Within TASK, an O vacancy with added F near the interface of nitrided SiO2 on the polar faces of 4H-SiC (0.9 Å into the amorphous SiO2 from interface 1, the Si face, (0001), of 4H-SiC against nitrided SiO2) (remark: one site in one model; the same calculation in HSE06 missed its lab check) is found to have a position of the +1/0 charge transition level relative to the valence-band maximum of 4H-SiC of 2.11 eV and a position of the 0/-1 charge transition level relative to the valence-band maximum of 4H-SiC of 2.26 eV.